With r2SCAN+U+rVV10, we obtain for a (10-11) slab of trigonal F6 Mg1 Ni2 (P-31m) a surface energy σ of 0.87 J m-2.

Calculations on a (211) slab of tetragonal Ge1 Os5 Ti4 (P4/m) with DFT-r2SCAN yield a surface energy σ of 2.82 J m-2.